First-principles data

AlGaInO6Sc (R3, no. 146) by HSE06 (remark: doubtful: it includes the strain energy of another functional's geometry) -> ΔH_mix relative to ScIn2GaO6 (R3) and ScAl2GaO6 (R3) -1.265 meV/atom